First-principles data

Crystal & Space group & System & Functional & Result \\
\hline
NbRuLi2O6 & Pc & - & r²SCAN & density ρ 4.99 g cm⁻³; energy above the convex hull of competing phases 21 meV/atom; cohesion energy 5.41 eV atom⁻¹ \\
HfRhAg3O5 & C2/m & - & r²SCAN & density ρ 8.18 g cm⁻³; energy above the convex hull of competing phases 69 meV/atom; cohesion energy 4.87 eV atom⁻¹ \\
AlBSF4 & C2 & non-spin-polarized & r²SCAN+rVV10 & density ρ 2.73 g cm⁻³; cohesion energy 5.21 eV atom⁻¹ \\
Ti2GeWN6 & Ibca & - & r²SCAN & density ρ 6.88 g cm⁻³; cohesion energy 5.76 eV atom⁻¹; DOS at E_F 0.014 per eV per atom \\
ZrBeMgSiN4 & Pc & - & r²SCAN & density ρ 3.97 g cm⁻³; energy above the convex hull of competing phases 150 meV/atom; cohesion energy 5.73 eV atom⁻¹ \\
NiNb & Pnma & non-spin-polarized & r²SCAN & density ρ 8.72 g cm⁻³; cohesion energy 5.67 eV atom⁻¹; DOS at E_F 0.752 per eV per atom \\
Mn4SiO10 & P-421m & - & r²SCAN & density ρ 5.08 g cm⁻³; energy above the convex hull of competing phases 36 meV/atom; cohesion energy 5.24 eV atom⁻¹ \\
YCeO3 & Pnma & - & r²SCAN & density ρ 6.11 g cm⁻³; energy above the convex hull of competing phases 42 meV/atom; cohesion energy 7.04 eV atom⁻¹ \\
Bi15Mn7Ca38N15 & P4/mmm & - & GGA-PBEsol & density ρ 5.42 g cm⁻³; energy above the convex hull of competing phases 56 meV/atom; DOS at E_F 0.02 per eV per atom \\
PtY2P2S & Immm & non-spin-polarized & r²SCAN+rVV10 & density ρ 6.26 g cm⁻³; cohesion energy 5.58 eV atom⁻¹ \\
Pd2Nb4Ca & P4/mmm & - & r²SCAN & density ρ 8.03 g cm⁻³; energy above the convex hull of competing phases 76 meV/atom; cohesion energy 5.38 eV atom⁻¹; DOS at E_F 0.82 per eV per atom \\
Sn2CoO2F3 & Pc & - & r²SCAN+U+rVV10 & density ρ 5.60 g cm⁻³; energy above the convex hull of competing phases 98 meV/atom \\
PtSiSb2 & P21/c & - & r²SCAN & density ρ 8.34 g cm⁻³; energy above the convex hull of competing phases 49 meV/atom; cohesion energy 4.21 eV atom⁻¹; DOS at E_F 0.00 per eV per atom \\
CaC2As2 & Pmmm & - & r²SCAN & density ρ 3.71 g cm⁻³; energy above the convex hull of competing phases 717 meV/atom; cohesion energy 4.42 eV atom⁻¹; DOS at E_F 0.21 per eV per atom \\
BiSi2Se6 & P21 & - & r²SCAN+rVV10 & density ρ 4.83 g cm⁻³; energy above the convex hull of competing phases 31 meV/atom; cohesion energy 3.58 eV atom⁻¹ \\
ordered CuSe0.2S0.8 & C2/m & - & r²SCAN+rVV10 & density ρ 5.08 g cm⁻³; energy above the convex hull of competing phases 5 meV/atom; cohesion energy 3.83 eV atom⁻¹; DOS at E_F 0.54 per eV per atom \\
Be4LiN3 & Cmcm & - & r²SCAN & density ρ 2.23 g cm⁻³; energy above the convex hull of competing phases 100 meV/atom; cohesion energy 4.93 eV atom⁻¹ \\
CaCuZnMnSe4 & P3m1 & - & r²SCAN & density ρ 4.89 g cm⁻³; energy above the convex hull of competing phases 41 meV/atom; cohesion energy 3.64 eV atom⁻¹; DOS at E_F 0.11 per eV per atom \\
InNb3O6 & P-1 & - & r²SCAN & density ρ 5.83 g cm⁻³; energy above the convex hull of competing phases 68 meV/atom; cohesion energy 6.32 eV atom⁻¹; DOS at E_F 0.19 per eV per atom \\
NbCa3O5 & P21/c & - & r²SCAN & density ρ 4.13 g cm⁻³; cohesion energy 6.08 eV atom⁻¹ \\
SrMgPF & P-3m1 & - & r²SCAN & density ρ 3.27 g cm⁻³; energy above the convex hull of competing phases 10 meV/atom; cohesion energy 4.24 eV atom⁻¹ \\
MgCaO2 & Pmmn & - & r²SCAN & density ρ 3.19 g cm⁻³; energy above the convex hull of competing phases 78 meV/atom; cohesion energy 5.39 eV atom⁻¹ \\
AlZnN & Cmc21 & - & r²SCAN & density ρ 4.85 g cm⁻³; energy above the convex hull of competing phases 50 meV/atom; cohesion energy 4.32 eV atom⁻¹; DOS at E_F 0.11 per eV per atom \\
In2CuNiCo2Ti2 & P4/nmm & - & GGA-PBEsol & density ρ 8.47 g cm⁻³; energy above the convex hull of competing phases 21 meV/atom; DOS at E_F 0.60 per eV per atom \\